Computed values

Formula & Space group & Functional & Calculated density [g/cm³] & Formation energy with respect to competing phases [meV/atom] & Total density of states (TDOS) at E$_F$ [per eV per atom] \\
\hline
BiCr$_2$O$_6$ & P$\bar{3}$1m, No. 162 & r2SCAN+U & 6.54 & 77 & 0.41 \\